Formula, Space group, Method, Calculated E_g [eV]
LiSnF3, R3m, DFT-HSE06, 4.8